Simulation summary

Within r2SCAN+rVV10, a B atom occupying a Si lattice site (site 2 of 3) in wollastonite-1A (CaSiO₃) (on 1 of 6 sublattice sites) is found to have a net μ_spin per cell of 1 μB and a maximum local spin moment of 0.471 μB. Within r2SCAN+D3(BJ), an ultrathin sheet of InTe (P6₃/mmc) (3 ML) is found to have a mean nearest-neighbour (NN) spacing of 2.813 Å, a z_max − z_min of the atomic positions of 23.48 Å and a mean layer spacing of 8.969 Å. GaAs was studied in revPBE, where its calculated bandgap energy equals 0.47 eV. Measurements on it find a band gap of 1.4 eV (zincblende). A neutral As vacancy defect (site 2 of 5) in In₆PAs₅ (P3m1) (36-atom simulation cell) was studied in PBEsol (remark: doubtful: the moment doesn't fit the electron count, so bands are partly filled on this k-mesh), where its net μ_spin per cell equals 0.625 μB and its maximum local spin moment equals 0.035 μB. ScIn₂AlN₄ (P4̄2m) was studied in PBE, where its calculated maximum gap around the Fermi energy equals 1.379 eV and its calculated HOMO-LUMO gap equals 1.379 eV. Within PET-OMAD-S (machine-learned potential), Sb2PS2 (C2/m) is found to have an incompressibility of 36 GPa. Within PBEsol, a (110)-oriented surface of NbZrCN (P4/mmm) (thickness t = 9.0 Å) is found to have a WF of 3.09 eV. Within PBE, a Si atom occupying a P lattice site in rock-salt SnP (Fm3̄m) (on 1 of 16 sublattice sites) is found to have a density of electronic states g(E) within roughly 0.4 eV on either side of the Fermi level of 0.328 states/eV per atom. Within PBE, a (112̄0)-oriented surface of NiCo₂SiGe (P6̄m2) (thickness t = 5.7 Å) is found to have a WF of 4.86 eV. A (101̄0)-oriented surface of RuCo (P3̄m1) (thickness t = 6.9 Å) was studied in SevenNet-l3i5 (machine-learned potential), where its surface energy γ equals 3.33 J m⁻². Within PBEsol, a (001) film of InTaO4 (about 8 Å thick) is found to have a cell length a of 4.841 Å, a lattice constant b of 5.808 Å, a mean nearest-neighbour (NN) spacing of 1.936 Å and a z_max − z_min of the atomic positions of 6.871 Å. Within rev-vdW-DF2, an ultrathin sheet of BP (P6₃/mmc) (1-layer) is found to have an ionisation energy of 5.25 eV. Within r²SCAN, the (110) surface of η-AuSn4 (Ccce) (11.5 Å film) is found to have a surface energy γ of 0.43 J m⁻². Within LDA, a (112̄0)-oriented surface of Ni₄InSb (P6̄m2) (thickness t = 8.6 Å) is found to have a density of electronic states g(E) within roughly 0.2 eV on either side of the Fermi level of 0.810 states/eV per atom. A neutral N vacancy defect (site 6 of 6) in HfZr₂N₃ (Cm) (supercell size: 36 atoms, reference: pure elements) was studied in r2SCAN+D3(BJ)-ATM (remark: doubtful: it includes the strain energy of another functional's geometry), where its E_form equals 3.81 eV. A Cd atom occupying an In lattice site in In₂S₃ (R3̄c) (on 1 of 12 sublattice sites) was studied in PBE, where its cell length a equals 6.649 Å, its unit-cell edge length c equals 17.90 Å, its average distance from the dopant site to its 6 nearest neighbors equals 2.700 Å and its relative change in volume per atom equals 0.207 %. Within LAK, Ge3Si3N8 (C2) is found to have a calculated maximum gap around the Fermi energy of 4.007 eV and a calculated HOMO-LUMO gap of 4.007 eV. A neutral W antisite on the Mo site (site 1 of 2) in ordered W₀.₂₅Mo₀.₇₅Se₂ (P6̄m2) (supercell size: 36 atoms, reference: pure elements) was studied in MACE-MPA-0 (machine-learned potential) (remark: doubtful: it includes the strain energy of another functional's geometry), where its E_form equals 0.38 eV. GeSiCSn (Cm) was studied in SevenNet-0 (machine-learned potential), where its atomic volume equals 18.4 Å³/atom. Within LDA, a (112̄0)-oriented surface of CoCu (P6̄m2) (thickness t = 6.1 Å) is found to have a surface energy γ of 2.91 J m⁻². Within vdW-DF-cx, a (110)-oriented surface of ordered Ge₀.₅Si₀.₅O₂ (C222₁) (thickness t = 15.2 Å) (remark: doubtful: it includes the strain energy of another functional's geometry) is found to have a surface energy γ of 1.01 J m⁻². Within PBEsol, a neutral C vacancy (next to 2 Nb and 4 Ta) in Ta3Nb3C2N4 (Cm) (36-atom cell) is found to have a mean radial shift ⟨Δr⟩ of the defect's first neighbours (negative if inward) of 0.016 Å and a maximum host-atom displacement of 0.064 Å. A (100)-oriented surface of orthorhombic LaGaO₃ (Pnma) (thickness t = 8.3 Å) was studied in PBEsol, where its electron affinity (EA) equals 3.36 eV. The (010) surface of PtPdGeSi (Pmc21) (18.5 Å film) was studied in r²SCAN, where its WF equals 4.74 eV.